First-principles data

MoVC$_{2}$ (molybdenum vanadium carbide) (P-3m1, trigonal) by PBEsol → Debye temperature from elastic constants 813.1 K